Computed values

| Formula | Symmetry | Case | Theory | Remark | Quadrupole coupling eQVzz/h of ¹¹⁵In [MHz] |
|---|---|---|---|---|---|
| bixbyite In2O3 | Ia-3, cubic | defect pair of a N-for-O substitution and the In vacancy, charge +1, spin 1/2, on the In site with 6 O at a mean 2.19 Å, about C1 symmetry, nucleus: In with 5 O at 2.08 to 2.22 Å, 3.43 Å from the atom with the most spin | PBEsol on HSE06 geometries | this charge is never the stable one; the sign means little, as η is near 1 | 136 |